DFT results

Q: What does PBEsol give for rhombohedral CuSiSbS in No. 160?
A: The bulk modulus B is 70 GPa.

Q: What does PET-MAD-S 1.6 (machine-learned potential) give for monoclinic RhBa4AsBr2 in No. 10?
A: The bulk modulus B is 28 GPa.

Q: What does PET-MAD-S 1.6 (machine-learned potential) give for tetragonal HfBaN2 in No. 122?
A: The bulk modulus B is 94 GPa.

Task: estimate the MACE-MPA-0 (machine-learned potential) result for orthorhombic Ru5V in No. 65.
Answer: bulk modulus B 285 GPa

Task: estimate the PBEsol result for orthorhombic ZrHfCN in No. 51.
Answer: bulk modulus B 254 GPa

Task: estimate the PET-OMAD-S (machine-learned potential) result for trigonal SnHf2Ba3O9 in No. 164.
Answer: bulk modulus B 158 GPa

Task: estimate the PBEsol result for tetragonal YSc2 in No. 139.
Answer: bulk modulus B 49 GPa

Task: estimate the HSE06 result for tetragonal ZnLiSr in No. 129 (remark: doubtful: it relaxed to a cell whose proportions differ from the given one's by over 8%).
Answer: bulk modulus B 21 GPa

Q: What does PET-MAD-S 1.6+D3(BJ) (machine-learned potential) give for orthorhombic ZnPInS4 in No. 74?
A: The bulk modulus B is 78 GPa.

Q: What does r2SCAN give for In2NbVO8 in P2?
A: The bulk modulus B is 179 GPa.

Task: estimate the LDA result for CsKTe in R-3m.
Answer: bulk modulus B 14 GPa

Task: estimate the MACE-MPA-0 (machine-learned potential) result for orthorhombic Ir2CaC2 in No. 70.
Answer: bulk modulus B 160 GPa

Q: What does PBEsol give for cubic CuRhMo6 in No. 200?
A: The bulk modulus B is 270 GPa.

Task: estimate the PBEsol result for K5AuP2 in R-3m.
Answer: bulk modulus B 22 GPa

Q: What does PBEsol give for rhombohedral Mg3Ba2Si in No. 166?
A: The bulk modulus B is 32 GPa.

Q: What does PBEsol+SOC give for KAg3HfSe4 in P-43m?
A: The bulk modulus B is 35 GPa.

Q: What does PET-OMAD-S (machine-learned potential) give for tetragonal ordered Ga0.25Al0.75N in No. 121?
A: The bulk modulus B is 191 GPa.

Task: estimate the PBEsol result for hexagonal Cu2ScMg in No. 194.
Answer: bulk modulus B 87 GPa

Task: estimate the PBEsol result for GaAl3N2P2 in Cmm2.
Answer: bulk modulus B 122 GPa

Task: estimate the HSE12 result for LaInSiGe in P3m1.
Answer: bulk modulus B 68 GPa

Task: estimate the PET-OMat-S (machine-learned potential) result for CsKFeGeTe4 in I222.
Answer: bulk modulus B 16 GPa

Q: What does r2SCAN give for hexagonal NiLuAs in No. 194?
A: The bulk modulus B is 123 GPa.

Task: estimate the PBEsol result for tetragonal ZrSc2ZnN4 in No. 82.
Answer: bulk modulus B 147 GPa

Task: estimate the PBEsol result for LaZn2GaGe in Imm2.
Answer: bulk modulus B 81 GPa